Simulation summary

BEEF-vdW gives Au substituting for Cu (site 1 of 2) in SrCu3 (space group R-3m) (1 in 24) a density of states within about 0.4 eV of the Fermi energy of 0.385 states/eV per atom.

BEEF-vdW gives a neutral Cu-on-Pd antisite (next to 6 Cu and 6 Pd) in Cu4Pd5 (space group I4/mmm, #139) (supercell of 27 atoms) a density of states within about 0.4 eV of the Fermi energy of 0.817 states/eV per atom.

SCAN+rVV10 gives W8Nb (space group I4/mmm, #139) a density of states within about 0.4 eV of the Fermi energy of 0.397 states/eV per atom.

AM05 predicts that Pb substituting for Al (site 3 of 4) in TiCo2Ni3Al4 (space group P4mm) (1 in 16) has a density of states within about 0.4 eV of the Fermi energy of 0.691 states/eV per atom.